DFT results

r2SCAN+rVV10 on rescaled r2SCAN geometries predicts that a chlorine interstitial in PtAl₂ [Fm3̄m, #225] (alternative low-energy site, Cl kicks out a host Al atom and occupies its site, coordinated by 4 Pt and 4 Al, 0.41 Å from the nearest ideal Al position, with host Al displaced off-lattice) (remark: not checked against measurements; a lower, broken-up form of the interstitial isn't counted) has an energy relative to the most stable r2SCAN site (Cl with 3 Pt and 4 Al neighbors, host Al displaced off the lattice sites) excluding zero-point energy of 0.03 eV.
RPBE on rescaled r2SCAN geometries gives a hydrogen interstitial in Ni₂Si [Pnma, #62] (another low-energy site, H with 3 Ni and 2 Si neighbors, 1.58 Å from the nearest ideal Ni lattice position) (remark: not checked against measurements) a relative energy E_rel with respect to the site most favoured by r2SCAN (H with 5 Ni and 1 Si neighbours, no zero-point correction) of 0.16 eV.
r2SCAN gives a hydrogen interstitial in TiAl₃ [I4/mmm, #139] (another low-energy site, H with 3 Al and 2 Ti neighbors, 1.72 Å from the nearest ideal Al lattice position) (remark: not checked against measurements) a relative energy E_rel with respect to the site most favoured by r2SCAN (H with 1 Ti and 4 Al neighbours, no zero-point correction) of 0.21 eV.
r2SCAN gives an iodine interstitial in CuAl₂ [I4/mcm, #140] (alternative low-energy site, I kicks out a host Al atom and occupies its site, coordinated by 4 Cu and 12 Al, 0.18 Å from the nearest ideal Al position, with host Al displaced off-lattice) (remark: not checked against measurements; the small cell strains the interstitial, raising its energy) a relative energy (above r2SCAN's most stable site, which has I next to 8 Al and 4 Cu, host Al displaced off the lattice sites; without zero-point energy) of 0.04 eV.